{"formula": "RbLu7Ga6Si2O24", "sg": "C2", "xc": "r2SCANh", "cell volume per atom [Å³ per atom]": 13.5}
{"formula": "YAlH6", "sg": "R-3m", "case": "(10-10) facet", "xc": "r2SCAN+rVV10", "γ_surf [J/m2]": 0.63}
{"formula": "PbSc2O4", "sg": "Pnma", "case": "start: r²SCAN", "xc": "G0W0@r2SCAN", "minimum direct gap from r²SCAN-based G₀W₀ [eV]": 4.47, "r2SCAN-based G0W0 direct–fundamental gap difference [eV]": 0.46}
{"formula": "AcNiGe3", "sg": "I4mm", "xc": "phonons alone in r2SCAN, at 300 K", "r2SCAN electron mean free path at 300 K [nm]": 14.3}
{"formula": "HgBe3I4Br4", "sg": "Cc", "xc": "r²SCAN", "formation energy from the elements [eV atom⁻¹]": -0.81}
{"formula": "Cd2TiNbO6", "sg": "R-3", "xc": "r2SCAN with independent particles and HSE06's gap, at long wavelengths", "IPA birefringence Δn(0) in the static limit": 0.035, "zero-frequency IPA refractive index n(0)": 2.15}
{"formula": "BeSiP2", "sg": "Pna2_1", "xc": "r²SCAN", "remark": "without LO-TO splitting", "highest Γ-point phonon frequency [cm⁻¹]": 588}
{"formula": "BaCu2O4", "sg": "C2/m", "xc": "r2SCAN+U, Reuss's bound at 300 K", "bulk modulus at 300 K (Reuss average, r2SCAN+U) [GPa]": 51.2}
{"formula": "BeAlSiO3N", "sg": "P6_3/m", "xc": "r²SCAN", "crystallographic density Dx [g/cm3]": 3.00, "decomposition energy ΔEd (compound minus competing phases) [meV atom⁻¹]": 55, "cohesive energy [eV atom⁻¹]": 6.26}
{"formula": "TiVO3", "sg": "R-3", "xc": "r2SCANh", "calculated minimum vertical gap between the valence and conduction bands [eV]": 1.69, "crystallographic density Dx [g/cm3]": 4.72, "decomposition energy ΔEd (compound minus competing phases) [meV atom⁻¹]": -37}
{"formula": "ZrSn2O6", "sg": "Pca21", "xc": "r²SCAN", "electronic part of the relative permittivity at the r²SCAN level": 4.34}
{"formula": "SrBeSbF", "sg": "P4/nmm", "case": "temperature: 300", "xc": "r²SCAN", "largest principal value of the r2SCAN BTE lattice thermal conductivity tensor at 300 K [W m⁻¹ K⁻¹]": 7.53, "κL (avg., isotopically pure, 300 K, r2SCAN-BTE) [W m⁻¹ K⁻¹]": 6.24, "relative weight of four-phonon processes in the scattering of heat-conducting phonons at 300 K (r2SCAN Boltzmann transport) [%]": 9.9, "MFP below which phonons contribute 50% of κ_lat at 300 K (r²SCAN, BTE) [nm]": 16.4, "aa component of the lattice thermal conductivity tensor at 300 K (BTE with r2SCAN force constants) [W m⁻¹ K⁻¹]": 7.53, "lattice contribution to the thermal conductivity along b at 300 K (Boltzmann transport, r2SCAN meta-GGA) [W m⁻¹ K⁻¹]": 7.53}
{"formula": "AgCuZnSiTe4", "sg": "Pc", "xc": "r²SCAN", "calculated minimum vertical gap between the valence and conduction bands [eV]": 1.17}
{"formula": "Be2N", "sg": "R-3m", "xc": "r2SCAN+D3", "formation energy from the elements [eV atom⁻¹]": -0.48}
{"formula": "KNaScInO4", "sg": "R3m", "case": "wavelength: 248, thickness: 2000, diameter: 50, bias: 3, gap: HSE06, bands: semilocal", "xc": "a photodiode's simulation (drift-diffusion, with HSE06's gap and AMSET on r2SCAN's bands)", "photodetector bandwidth [GHz]": 4.24, "quantum efficiency under 248 nm illumination [%]": 100, "product of 3 dB bandwidth and QE [GHz]": 4.24, "saturation photocurrent per unit area [A/cm²]": 436.3}
{"formula": "Mg2GeS3", "sg": "P-3m1", "xc": "HSE06+D3", "calculated electronic band gap [eV]": 1.24}